First-principles data

| crystal | system | functional | remark | kinetic energy of the substrate at t = 1 fs [eV] | kinetic energy of the substrate at t = 6 fs [eV] | kinetic energy of the substrate at t = 11 fs [eV] | kinetic energy of the substrate at t = 16.1 fs [eV] | kinetic energy of the substrate at t = 18.3 fs [eV] | kinetic energy of the substrate at t = 23 fs [eV] |
|---|---|---|---|---|---|---|---|---|---|
| amorphous Al2O3 (bare surface) | one impact of a neutral 35 eV Ar atom, impinging along the normal, 0.1 Å off the middle of the widest gap between top atoms, lateral distances 0.60 Å to O sitting 1.6 Å below the top and 1.78 Å to Al sitting 1.7 Å below the top, 0 K slab, depths referenced to the host's top atom (positive below, negative above) | r2SCAN molecular dynamics | one trajectory, not a mean; a learned potential made the glass | 0.00 | 0.00 | 0.05 | 1.77 | 4.61 | 11.99 |